First-principles data

Formula  Space group  System  Theory  Electron affinity χ [eV]
monoclinic TiGeO₄  C2/m, No. 12  (100) facet, 14.0 Å film  HSE12s  3.56
rhombohedral AgF₂H  R-3m, No. 166  (11-20) facet, 9.2 Å film  HSE06@PBE  3.63